{"formula": "BaTa2Se3S", "sg": "Cmm2", "xc": "r2SCAN+rVV10", "net magnetic moment [μB per atom]": 0.00}
{"formula": "Na3In3Te2Se4", "sg": "R3m", "xc": "DFT (r2SCAN)", "net magnetic moment [μB per atom]": 0.00}
{"formula": "LaIrSbH2", "sg": "P6_3/mmc", "xc": "DFT (r2SCAN)", "net magnetic moment [μB per atom]": 0.00}
{"formula": "CsRbNaSb", "sg": "P-3m1", "xc": "HSEsol", "net magnetic moment [μB per atom]": 0.00}
{"formula": "V2RuRh", "sg": "Pmmm", "xc": "DFT (r2SCAN)", "net magnetic moment [μB per atom]": 0.00}
{"formula": "SrPdBi", "sg": "F-43m", "xc": "r2SCAN+rVV10", "net magnetic moment [μB per atom]": 0.00}
{"formula": "LiLa2P2", "sg": "P4/nmm", "xc": "DFT (r2SCAN)", "net magnetic moment [μB per atom]": 0.00}
{"formula": "CH4O2Se", "sg": "P-1", "xc": "r2SCAN+D4", "net magnetic moment [μB per atom]": 0.00}
{"formula": "BaMo3Se3", "sg": "P6_3/m", "xc": "DFT (r2SCAN)", "net magnetic moment [μB per atom]": 0.00}
{"formula": "NiB2O4", "sg": "C2/c", "xc": "DFT (r2SCAN)", "net magnetic moment [μB per atom]": 0.00}
{"formula": "Ba3PBr3", "sg": "Pmmm", "xc": "DFT (r2SCAN)", "net magnetic moment [μB per atom]": 0.00}
{"formula": "CdZnSe2", "sg": "I-42d", "xc": "r2SCAN+rVV10", "net magnetic moment [μB per atom]": 0.00}